{"formula": "cubic Sr2Si", "sg": "Fm-3m", "xc": "r2SCAN meta-GGA", "energy spacing of the two uppermost valence bands [eV]": 0.00}
{"formula": "NaSr3Cl7", "sg": "Cmcm", "xc": "r2SCAN+rVV10", "energy spacing of the two uppermost valence bands [eV]": 0.00}
{"formula": "YZnPS", "sg": "R-3m", "xc": "r2SCAN+rVV10", "energy spacing of the two uppermost valence bands [eV]": 0.00}
{"formula": "Sr4SeS3", "sg": "P4/mmm", "xc": "r2SCAN+rVV10", "energy spacing of the two uppermost valence bands [eV]": 0.00}
{"formula": "NaCaAlH6", "sg": "F-43m", "xc": "r2SCAN meta-GGA", "energy spacing of the two uppermost valence bands [eV]": 2.77}
{"formula": "KNdTe2", "sg": "R-3m", "xc": "r2SCAN+rVV10", "energy spacing of the two uppermost valence bands [eV]": 0.00}
{"formula": "YVO4", "sg": "Cmcm", "xc": "r2SCAN meta-GGA", "energy spacing of the two uppermost valence bands [eV]": 0.00}
{"formula": "Fr2CuScCl6", "sg": "Fm-3m", "xc": "r2SCAN+rVV10", "energy spacing of the two uppermost valence bands [eV]": 0.00}
{"formula": "Ba2PrPaO6", "sg": "P2_1/c", "xc": "r2SCAN meta-GGA", "energy spacing of the two uppermost valence bands [eV]": 0.00}
{"formula": "Li3Ce2AgSe6", "sg": "C2/m", "xc": "r2SCAN meta-GGA", "energy spacing of the two uppermost valence bands [eV]": 0.08}
{"formula": "In2ZrI6", "sg": "R-3", "xc": "r2SCAN+rVV10", "energy spacing of the two uppermost valence bands [eV]": 0.46}
{"formula": "IrSbP", "sg": "P2_1/c", "xc": "r2SCAN meta-GGA", "energy spacing of the two uppermost valence bands [eV]": 0.00}
{"formula": "GaNb(PO4)2(SO4)", "sg": "Cc", "xc": "r2SCAN meta-GGA", "energy spacing of the two uppermost valence bands [eV]": 0.07}
{"formula": "Cs5NaAs2", "sg": "P63/mmc", "xc": "r2SCAN+rVV10", "energy spacing of the two uppermost valence bands [eV]": 0.00}
{"formula": "C6H8Cl4N4Pt", "sg": "C2/c", "xc": "r2SCAN+rVV10", "energy spacing of the two uppermost valence bands [eV]": 0.00}
{"formula": "NaMg2TcN4", "sg": "Pmn2_1", "xc": "r2SCAN meta-GGA", "energy spacing of the two uppermost valence bands [eV]": 0.00}